A Zn atom (bonded to 4 O; 2.85 Å from the defect) at an O vacancy (charge +2; the missing O was bonded to 2 In and 1 Ga; nearest metals In at 2.2 Å, Ga at 2.3 Å, Zn at 2.8 Å and In at 3.3 Å) in a-InGaZnO4 at a low density of 4.75 g/cm³ was studied in r²SCAN (remark: such values missed their lab check; a learned potential made the glass; includes a lasting rearrangement of the glass), where its zinc-67 quadrupolar coupling C_Q equals 30.6 MHz and its electric field gradient asymmetry parameter equals 0.71. Within DD-r2SCAN, O-site Te in monoclinic HfO2 (on the O site with 4 Hf neighbours at a mean 2.20 Å, net spin 1 μB at charge +3 and 0 μB at charge +2, in a metastable form at charge +2) (remark: it has rearranged away from the named sites; one charge is never the lowest (negative U); from an extrapolated curve; such barriers missed their lab check, and real ones can be far lower) is found to have a classical electron capture barrier at charge +3 from the configuration coordinate diagram of 1.20 eV. An In atom (in C2H6In; bonded to 2 C, and to 2 O of the surface) of the adsorbed product of the step O-H* + InMe3 → O-InMe2* + CH4 on α-cristobalite SiO2(101) slab with single (Q3) silanols at a coverage of 4.9 nm⁻² (coverage 0.61 per nm²) was studied in r2SCAN+rVV10 (remark: the product may have lower forms), where its d(In–C) equals 2.14 Å, its minimum In–O bond distance to the substrate equals 2.12 Å, its longest adsorbate–surface In–O bond equals 2.41 Å and its z coordinate relative to the highest non-hydrogen atom of the slab without adsorbate equals 1.2 Å. Within transition-state theory on r2SCAN+rVV10, the reaction Ru(tmm)(CO)3 → Ru(tmm)(CO)2* + CO* (Ru(tmm)(CO)3 = tricarbonyl(trimethylenemethane)ruthenium) at a full inhibitor layer of iodoethane (bound by EtI → C2H5* + I*; 2.7 per nm²), less one molecule per cell, on bare Cu(111) surface (1.48 nm² cell, gas at 10 Pa) (remark: not checked against measurements; the inhibitors move aside, over an unknown barrier; with estimated vibrations) is found to have an activation energy of the reaction from the adsorbed state, from the local Arrhenius slope at 250 °C of 0.09 eV, a log10(A / s⁻¹) for the reaction from the adsorbed state at 250 °C of 13.0, a lg(k/s⁻¹) for the reaction starting from the adsorbed state, 250 °C of 12.1, a log10 of the backward rate constant (s⁻¹) at 250 °C of 8.2 and a log10 of the forward turnover frequency in s⁻¹ at 250 °C, neglecting the reverse reaction of 4.1. Within HSE06, W on Si's site in 4H-SiC (space group P63mc) (4H polytype, charge +1, spin 1/2, on the quasi-cubic site of Si, about Cs symmetry, nucleus: Si with 4 C at 1.87 to 1.90 Å, 3.09 Å from the atom with the most spin) is found to have a spin-up minus spin-down electron count in the atom's Voronoi cell of 0.022 electrons, a Ns↑ − Ns↓ in the atom's PAW sphere of 0.008 electrons, a Np↑ − Np↓ in the atom's PAW sphere of 0.011 electrons and a d-orbital spin population in the atom's PAW sphere of 0.002 electrons. Within r²SCAN, a Ga atom (bonded to 4 O; 3.90 Å from the defect) at an O vacancy (charge +2; the missing O was bonded to 2 Ga and 1 Zn; nearest metals Zn at 2.2 Å, Ga at 2.3 Å, Ga at 2.6 Å, Zn at 3.3 Å and Zn at 3.5 Å) in amorphous phase of In-Ga-Zn-O with 1:2:1 cation stoichiometry (remark: not checked against measurements; a learned potential made the glass; without the cell's charged background, about 0.2 eV higher per unit of positive charge; with the core hole its sign may differ) is found to have a ΔEB(Ga 1s, initial state) with respect to the pristine-film Ga average of -0.24 eV and an initial-state Ga 1s core-level binding energy shift relative to the same atom in the defect-free structure of -0.12 eV. Within HSE06-D3(BJ)//r2SCAN+rVV10, the reaction Cl* + Si2H6 → H* + SiH2(SiH3)Cl on Si0.5Ge0.5(100)-(2×1):Cl (1 Cl per dimer atom) (1.22 nm² cell) (remark: r2SCAN+rVV10 missed its lab check on barriers; a lower path may exist; one random arrangement of the alloy) is found to have an apparent barrier (transition state vs. separated reactants) of 1.07 eV. Within DD-PBE0 on HSE06 geometries, the N-vacancy pair (N_{As}–v_{Ga}) in GaAs (charge -1, spin 1, about Cs symmetry, nucleus: As with 3 Ga at 2.44 to 2.47 Å, 3.61 Å from the atom with the most spin) is found to have a quadrupole coupling constant e²qQ/h of ⁷⁵As of 40.6 MHz and a spin-up minus spin-down electron count in the atom's Voronoi cell of 0.230 electrons. Within rev-vdW-DF2, CHCC* dissociation into CH* and C2* on the Co/Si-terminated CoSi2(110) surface (remark: this method missed its lab check) is found to have an activation barrier relative to the adsorbed reactant of 1.64 eV. The reaction O-H* + MoCl5 → O-MoCl4* + HCl at a full inhibitor layer of acetylacetone (enol) (bound by Hacac + OH* → C5H7O2* + H2O; 3.6 per nm²) on amorphous Al2O3 with 7.2×10¹⁴ OH/cm² (1.11 nm² cell) was studied in r2SCAN+rVV10 (remark: not checked against measurements; a surface atom is drawn up, over an unknown barrier; an unconfirmed saddle; one patch of a glass that a learned potential made; the adsorbed precursor is ionized, so this holds only at about one per cell; the slab has a lower form), where its surface reaction barrier starting from the adsorbed state equals 1.97 eV. Within TASK on r2SCAN geometries, the P-4m2 phase of Si3Ge in which gallium substitutes for 4.17% of the silicon atoms (1.5×10²¹ dopants per cm³) (ordered alloy, periodic array of neutral dopants, site beside 2 Si and 2 Ge, at the undoped r2SCAN lattice, site symmetry mm2, no spin-orbit coupling) (remark: not checked against measurements) is found to have a theoretical energy gap of the pure host crystal of 0.756 eV. Within r²SCAN, a •N≡Ga3 center near the SiO2 interface with polar GaN surfaces (0.8 Å into the GaN from interface 2, the N face, (000-1), of GaN against SiO2, total charge 0, reaction: N-H → bare N + H on a nearby anion) (remark: one path at one site in one model; not checked against measurements) is found to have a barrier for the forward reaction of 1.37 eV, a reverse energy barrier of 0.13 eV and a reaction energy, ΔE of 1.24 eV. An O atom (bonded to 2 In and 2 Zn; 2.90 Å from the defect) at interstitial H (charge -1; as H on metal; nearest metals In at 1.7 Å, Ga at 2.5 Å, Ga at 2.6 Å, Zn at 3.2 Å and Ga at 3.3 Å) in amorphous phase of In-Ga-Zn-O with 2:2:1 cation stoichiometry was studied in r²SCAN (remark: not checked against measurements; a learned potential made the glass; usually not the lowest form at this charge; includes a lasting rearrangement of the glass; without the cell's charged background, about 0.2 eV higher per unit of positive charge; with the core hole its sign may differ), where its ΔEB(O 1s, initial state) with respect to the pristine-film O average equals 0.08 eV and its initial-state O 1s core-level binding energy shift relative to the same atom in the defect-free structure equals -0.21 eV. Within ωB97M-V without VV10//ωB97X-D3(BJ), gaseous Al(iBu)2 (name: diisobutylaluminium) is found to have an electric dipole moment of 0.44 D. the gas-phase dissociation AlCl2(OPh)⁻ → AlCl(OPh) + Cl⁻ was studied in ωB97M-V//ωB97X-D3(BJ) (remark: not checked against measurements), where its energy of dissociation at 0 K equals 2.65 eV. Within rev-vdW-DF2, benzaldehyde adsorbed on bare Mo(110) (coverage 0.89 per nm², intact) (remark: the same calculation in r2SCAN+rVV10 missed its lab check) is found to have an E_ads (negative for stable adsorption) of -4.22 eV. the aqueous cleavage of the Zn-O bond of Zn(OH)(H2O)2-OZn(OH)(H2O)2 (a cluster model of an oxide of In, Ga, Zn or Sn, such as IGZO or ITO) by acetic acid (3 further explicit waters, etchant at 1 mol/L, a path on which the metal first binds the new group) was studied in LC-ωPBE-D3(BJ)/SMD//B3LYP-D4 (remark: this method missed its lab check; the metal has fewer neighbors than in many solids, so may react far more easily than its film; the metal may hold too few waters; ωB97M-V's barriers on metals are below measured ones; forms with a further bridge, which can be much lower, were left out), where its Gibbs free energy of activation ΔG‡ at 25 °C for the greatest climb from the reactants or any previously reached minimum equals 26.6 kJ/mol and its log10 of the reaction rate per bond in 1/s from the Eyring equation at 25 °C with 1 M etchant equals 8.1. One Ar atom in amorphous SiBCN with 8 at.% H (Si28B24N54C8H10 model) (at one cell's bottleneck, in a ring of 8 Si, 3 B and 11 N atoms, centred 1.98 Å from the nearest atom of the undisturbed glass, closest contact Ar to H 2.27 Å) was studied in r2SCAN+rVV10 (remark: not checked against measurements; the glass is a bond-switching model; counted from a lower form of the glass), where its migration energy Em (deepest site to the peak of the lowest-barrier path across the glass) equals 1.81 eV. Within r2SCAN+rVV10//rev-vdW-DF2, CH3CH2CH2CH adsorbed on Si/Ti-terminated C54-TiSi2(131) (axes a < b < c) (remark: the same calculation in rev-vdW-DF2 missed its lab check) is found to have a formation energy w.r.t. CH4(g) + H2(g) of 2.10 eV. An O atom (bonded to 3 In; to 3 In and 1 Zn without the defect; 3.07 Å from the defect) at an O vacancy (charge +2; the missing O was bonded to 1 In and 3 Zn; nearest metals Zn at 2.0 Å, Zn at 2.2 Å, In at 2.4 Å, Zn at 2.7 Å and Zn at 3.3 Å) in amorphous In-Zn mixed oxide with a molar In-to-Zn ratio of 1:2 was studied in r²SCAN (remark: not checked against measurements; a learned potential made the glass; includes a lasting rearrangement of the glass; without the cell's charged background, about 0.2 eV higher per unit of positive charge; with the core hole its sign may differ), where its ΔEB(O 1s, initial state) with respect to the pristine-film O average equals 0.25 eV and its initial-state O 1s core-level binding energy shift relative to the same atom in the defect-free structure equals 0.13 eV. One impact of a neutral 14.3 eV Xe atom on bare Pt(111) surface (incident at 45° from the normal, on a line that passes 1.59 Å from Pt at the top and 1.69 Å from Pt at the top, slab at 0 K, depths below the host's highest atom, negative above it) was studied in r2SCAN molecular dynamics (remark: one trajectory, not a mean), where its rise in potential energy 83.9 fs into the simulation equals 4.50 eV, its rise in potential energy 91.2 fs into the simulation equals 4.43 eV, its rise in potential energy 130.7 fs into the simulation equals 3.99 eV, its rise in potential energy 168.8 fs into the simulation equals 3.24 eV, its rise in potential energy 224.5 fs into the simulation equals 3.82 eV and its rise in potential energy 261.6 fs into the simulation equals 3.34 eV. the reaction CoCp(CO)2* → Co(cyclo[CCHCHCHCH])(CO)2* + H* on Co(0001) was studied in optB88-vdW//rev-vdW-DF2 (remark: the same calculation in rev-vdW-DF2 missed its lab check; a lower path, on which other bonds change too, may exist), where its activation barrier relative to the adsorbed reactant equals 0.95 eV and its transition-state energy relative to the gas-phase reactant equals -1.51 eV. Within ωB97X-D3(BJ), gaseous ZrCp(OH)⁺ (doublet, cation of: (cyclopentadienyl)(hydroxo)zirconium) is found to have a minimum Zr–C distance between central atom and ligand of 2.383 Å, a longest Zr–C distance from the central atom to a ligand of 2.502 Å, a d(Zr–O) of 1.906 Å and a ∠(Cp_cent–Zr–O) of 170 deg. Interstitial W diffusion in monoclinic ZrO2 (path: the lowest for long-range travel along one line, charge +2) was studied in PBEsol (remark: a rival form or path lies close; not checked against measurements), where its migration volume (positive if pressure raises the barrier) equals 4.3 Å^3, its strain derivative of the migration barrier for biaxial strain in the (001) plane (tensile positive) equals -194 meV/% and its slope of the hopping barrier versus tensile strain for uniaxial loading along [100] equals -19 meV/%.